* RuSe2 (P21/m): r2SCAN+rVV10 density ρ 7.11 g/cc, energy of cohesion 4.44 eV atom⁻¹ [measured: RuSe2 (Pa-3): cohesive energy = 4.59 eV per atom (heats of formation); RuSe2 (pyrite, Pa-3): density = 8.25 g/cm³]
* Nb7O8 (Cmmm), (0 1 0) facet: DFT-r2SCAN specific surface energy 0.62 J m⁻²
* BiSbS (C2/m): r2SCAN+rVV10 volume 28.9 A^3/atom
* Mo3Co2BeC (Fd-3m): DFT-r2SCAN magnetic moment 0.00 μB per atom